Computed values

Mg3Ir2P2(130) surface in Cmcm
functional: DFT (r2SCAN)
WF: 4.19 eV

Ti2Bi(001) surface in I4/mmm
functional: DFT (PBEsol)
WF: 3.66 eV

inverse perovskite Er3InN(211) surface
functional: DFT (r2SCAN)
WF: 2.95 eV

9R Li(10-11) surface in R-3m
functional: DFT (r2SCAN)
WF: 3.15 eV
lab value: Li (bcc, Im-3m): work function 2.93 eV (298 K)

Ag3Au2Sn in Fddd, (013) surface
functional: DFT (PBEsol)
WF: 4.74 eV

NiPt2 in Pnma, (013) surface
functional: DFT (r2SCAN)
WF: 5.21 eV

ZrSn2(001) surface in Fddd
functional: r2SCAN+rVV10
WF: 4.02 eV

Pt2Ge3(201) surface in Pnma
functional: DFT (r2SCAN)
WF: 4.67 eV

DyB2C2(101) surface in P4/mbm
functional: DFT (PBEsol)
WF: 2.90 eV

Ba3Ag3Au2 in Cmcm, (021) surface
functional: DFT (r2SCAN)
WF: 2.58 eV

Sc2RuAl3(10-10) surface in P6_3/mmc
functional: r2SCAN+rVV10
WF: 3.54 eV

Sr2Rh4PtB4(010) surface in Fmmm
functional: DFT (r2SCAN)
WF: 2.65 eV

Ta5Se2(001) surface in I4/mmm
functional: r2SCAN+rVV10
WF: 3.89 eV

InSnTe2 in R-3m, (10-11) surface
functional: r2SCAN+rVV10
WF: 4.29 eV

cuprostibite (Cu2Sb), (001) facet
functional: DFT (PBEsol)
WF: 4.50 eV

Hf3Al2(221) surface in P4_2/mnm
functional: DFT (r2SCAN)
WF: 3.86 eV

Ta5Mo in P4/mmm, (102) surface
functional: DFT (r2SCAN)
WF: 4.44 eV

Zr2CuSi2 in C2/m, (31-1) surface
functional: DFT (r2SCAN)
WF: 4.13 eV

Er5Ni3Al3Ge4(102) surface in Pmmn, no spin
functional: DFT (r2SCAN)
WF: 4.00 eV

BaMg4Si3(113) surface in P4/mmm
functional: DFT (r2SCAN)
WF: 3.51 eV

MgFeCo in Imma, (011) surface
functional: DFT (r2SCAN)
WF: 3.45 eV

PbGe3(110) surface in P-4m2
functional: DFT (r2SCAN)
WF: 4.44 eV

D03 Ta3W(110) surface
functional: DFT (r2SCAN)
WF: 4.83 eV

Ca3ZnO(210) surface in Pm-3m
functional: DFT (r2SCAN)
WF: 2.85 eV

SrZnBi2(101) surface in I4/mmm
functional: r2SCAN+rVV10
WF: 3.81 eV

NbPdSi(001) surface in Pnma
functional: DFT (r2SCAN)
WF: 4.22 eV

HfZr2Co9(0001) surface in R-3m
functional: DFT (r2SCAN)
WF: 3.21 eV

NbGe2(22-43) surface in P6_222
functional: DFT (r2SCAN)
WF: 4.38 eV

La2InGe2(210) surface in P4/mbm
functional: r2SCAN+rVV10
WF: 3.70 eV

BaZnSb2(301) surface in Pnma
functional: DFT (r2SCAN)
WF: 3.82 eV

Ti5Te4(210) surface in I4/m
functional: DFT (PBEsol)
WF: 3.70 eV

RhPd2Be3(103) surface in P4/mmm
functional: DFT (r2SCAN)
WF: 4.80 eV